Simulation summary

According to r²SCAN, the Mössbauer hyperfine parameters of 197Au in AuRh2Ti3 (space group P4/mmm) has a quadrupole splitting (QS) at the Au site of -0.52 mm/s, a main component V_zz of the EFG tensor at Au of -4.86 ×10²¹ V/m² and an Au-site field-gradient asymmetry parameter of 0.00. According to r²SCAN, IrHfY (space group Pnma) has a Hf-site field-gradient asymmetry parameter of 0.01. At the r2SCAN + spin-orbit coupling level, Ti2Te3 (space group R-3) shows a tellurium orbital moment m_orb for S ∥ c of 0.006 μ_B and a m_orb(Te) for M ∥ a of 0.005 μ_B. According to r2SCAN+U, WCrMg2O6 (space group P1) has an rms vibrational amplitude of Mg in the a direction at 298 K of 0.069 Å, an rms displacement u_rms of Mg along [010] at T = 298 K of 0.069 Å, a root mean square atomic displacement (Mg, ∥ c, 298 K) of 0.073 Å, an rms vibrational amplitude of Cr in the a direction at 298 K of 0.054 Å, an rms displacement u_rms of Cr along [010] at T = 298 K of 0.054 Å and a root mean square atomic displacement (Cr, ∥ c, 298 K) of 0.055 Å. At the r²SCAN level, the Mössbauer hyperfine parameters of 193Ir in CuIr2B (space group Cmcm) shows a quadrupole splitting (QS) at the Ir site of -2.36 mm/s, a main component V_zz of the EFG tensor at Ir of -15.2 ×10²¹ V/m² and an Ir-site field-gradient asymmetry parameter of 0.23. According to r2SCAN+rVV10, KZnAuTe2 (space group Cmme) has a main component V_zz of the EFG tensor at Au of -41.2 ×10²¹ V/m², an Au-site field-gradient asymmetry parameter of 0.64, a magnitude of the Au quadrupole coupling constant of 545 MHz and a highest NQR transition frequency for Au of 291 MHz. At the r2SCAN+rVV10 level, PuCuBaSe3 (space group Cmcm) shows a Ba 5p orbital occupancy per atom of 6.0, a band center ε_5p − E_VBM of occupied Ba states of -13.70 eV, a Cu 3d orbital occupancy per atom of 9.7, a band center ε_3d − E_VBM of occupied Cu states of -2.51 eV, a Pu 6d orbital occupancy per atom of 2.2 and a Pu 5f orbital occupancy per atom of 5.4. At the r2SCAN + spin-orbit coupling level, positive charge carriers (holes) in GaCa6N5 (space group P63/mcm) (remark: The undoped crystal's own electrons and holes change the coefficient by 10 μV/K or more up to 10¹⁹ per cm³ at 900 K, and the second set's often at heavier doping and lower temperature too. Those values, of which some even have their sign reversed, hang on the gap, and on giving electrons and holes the same relaxation time. r2SCAN usually makes a gap too narrow) shows a maximum S²σ/τ at 300 K of 8.4 ×10¹⁰ W/(m K² s), a maximum S²σ/τ at 600 K of 12 ×10¹⁰ W/(m K² s) and a maximum S²σ/τ at 900 K of 12 ×10¹⁰ W/(m K² s). According to r2SCAN + spin-orbit coupling, free carriers (electrons) in SnBi4S7 (space group P-3m1) (remark: The undoped crystal's own electrons and holes change the coefficient by 10 μV/K or more up to 10¹⁸ per cm³ at 300 K, up to 10¹⁹ at 600 K and up to 10¹⁹ at 900 K, and the second set's often at heavier doping and lower temperature too. Those values hang on the gap, and on giving electrons and holes the same relaxation time. r2SCAN usually makes a gap too narrow. HSE06 gives these bands a gap of 0.50 eV) has a maximum S²σ/τ at 300 K of 2.4 ×10¹⁰ W/(m K² s), a maximum S²σ/τ at 600 K of 4.4 ×10¹⁰ W/(m K² s) and a maximum S²σ/τ at 900 K of 7.4 ×10¹⁰ W/(m K² s). At the r2SCAN+rVV10 level, Ba4PN (space group P2/m) shows a net magnetic moment μ of 0.00 μ_B/atom. At the r²SCAN level, the 193Ir Mössbauer spectrum of La3Mg3IrIn2 (space group P-62m) shows a quadrupole splitting (QS) at the Ir site of -8.04 mm/s, a main component V_zz of the EFG tensor at Ir of -52.2 ×10²¹ V/m² and an Ir-site field-gradient asymmetry parameter of 0.00. At the r2SCAN with HSE06 band edges level, a F-on-O substitution in cuprite (red copper oxide) (in the growth regime where the defect forms most readily) shows a formation energy (E_F = E_g/2) of 1.59 eV. At the r2SCAN+rVV10 level, a tetragonal NbAs(001)/face-centered cubic Pt(111) stack (remark: the work of separation and contact potential missed their lab checks) shows a work of separation of 3.52 J m⁻² and a ΔΦ (NbAs relative to Pt) of -1.37 eV. According to r²SCAN, AlPtLa (space group Pbcm) has a La-site field-gradient asymmetry parameter of 0.03, a main component V_zz of the EFG tensor at Pt of -11.4 ×10²¹ V/m² and a Pt-site field-gradient asymmetry parameter of 0.40. According to r2SCAN+rVV10, K2NpPu2S6 (space group C2/m) has a magnetic moment at the Np site of 3.07 μ_B and a magnetic moment at the Pu site of 4.68 μ_B. According to r²SCAN, Pt5NiCr2 (space group Pbam) has a Ni-site field-gradient asymmetry parameter of 0.05. According to r²SCAN, the Mössbauer hyperfine parameters of 197Au in AuAg2Mg (space group P4/mmm) has a quadrupole splitting (QS) at the Au site of -0.91 mm/s, a main component V_zz of the EFG tensor at Au of -8.58 ×10²¹ V/m² and an Au-site field-gradient asymmetry parameter of 0.00. At the r2SCAN+U level, Fe2Co2Li3O8 (space group P-1) shows an energy above the convex hull of 65 meV/atom and a density of 4.59 g/cm^3. According to r²SCAN, GaMn2Ti5 (space group I4/mmm) has a Curie temperature T_C of 445 K, a Curie–Weiss temperature of 123 K, a magnon bandwidth of 414 meV, a spin-wave stiffness coefficient of 559 meV Å² and an exchange stiffness A of 6.8 pJ/m. At the r²SCAN level, Ca3Au (space group Pnma) shows a main component V_zz of the EFG tensor at Au of 12.8 ×10²¹ V/m², an Au-site field-gradient asymmetry parameter of 0.76, a magnitude of the Au quadrupole coupling constant of 169 MHz and a highest NQR transition frequency for Au of 92.4 MHz. At the HSE level, Ba2ZnPtO6 (space group Fm-3m) shows a calculated bandgap of 0.74 eV. At the r2SCAN+rVV10 with HSE06 band edges level, rhombohedral CrGeTe3(0001)/rhombohedral KDyS2(0001) (remark: 4f levels left out; this method missed its lab check) shows a valence band step from KDyS2 to CrGeTe3 of -0.17 eV. At the r²SCAN level, AlBiBaO4 (space group P21/m) shows an electron polaron effective mass of 2.8 m₀. At the r2SCAN + spin-orbit coupling level, Al3Co5 (space group Cmmm) shows a magnetocrystalline anisotropy (MCA) of 0.017 meV per magnetic atom and a magnetic anisotropy field H_K of 0.49 T.